{"formula": "Ba2CoZn4", "sg": "I4/mmm", "xc": "r2SCAN meta-GGA", "formation energy [eV atom⁻¹]": -0.06}
{"formula": "Pr2(C2O4)3·6H2O", "sg": "P-1", "xc": "r2SCAN+rVV10", "C24 [GPa]": -3.4, "C25 [GPa]": -2.3, "C26 [GPa]": 2.1, "C34 [GPa]": 19.0, "C35 [GPa]": -7.9, "C36 [GPa]": 1.7}
{"formula": "Ag6AuSn", "sg": "Pmm2", "xc": "r2SCAN meta-GGA", "ε2^inter(3 eV)": 5.0, "ε2^inter(5 eV)": 4.0}
{"formula": "Y2NBrCl2", "sg": "C2/m", "xc": "r2SCAN+rVV10", "formation energy [eV atom⁻¹]": -2.38}